3C-SiC, molybdenum at the carbon position, +2 charge state, Mo displaced from the lattice site on relaxation, without phonon–carrier scattering by PBEsol (partly with r²SCAN force constants) + T-matrix and Boltzmann transport (remark: the same calculation in r2SCAN missed its lab check on dopants that give free carriers; the defect's scattering is probably a little low; may not be converged in the phonon mesh; rough, as it's largely extrapolated to long waves; from a small supercell, whose images affect the defect strongly) => phononic thermal conductivity at 300 K with 1 × 10²¹ defects per cubic centimetre 48.2 W m⁻¹ K⁻¹